[LAK ΔSCF on r2SCAN geometries] amorphous In-Ga-Zn oxide (In:Ga:Zn = 1:1:2), metal atom (of those within 4 Å) whose 1s level changes most at interstitial H (charge +1) (remark: not checked against measurements; a learned potential made the glass): scatter (1σ) of the core-level Ga 2p binding-energy shift (over 7 sites where that is Ga) = 0.19 eV